DFT results

When an O atom (bonded to 2 Hf at 2.03 to 2.07 Å and 1 La at 2.27 Å; bonded to the added La; 2.0 Å into the monoclinic HfO2 from the interface) at an O vacancy with 2 La in place of 2 Hf beside it (charge -2; 1.0 Å into the monoclinic HfO2 from the interface) in a stack of monoclinic HfO2(001) on amorphous SiO2 is calculated with hybrid DFT (HSE06) (remark: one small model of the interface; includes a wider rearrangement of the stack), the ground-state intrinsic atomic orbital (IAO) charge on the oxygen atom is -0.72 e.
We ran hybrid DFT (HSE06) on an O atom (bonded to 2 Si at 1.61 to 1.62 Å with an angle of 157°; 4.6 Å into the amorphous SiO2 from the interface) in a stack of SiO2 on Si(001) under 1.5% biaxial tension (remark: one small model of the interface) and found that its ground-state intrinsic atomic orbital (IAO) charge on the oxygen atom is -0.92 e.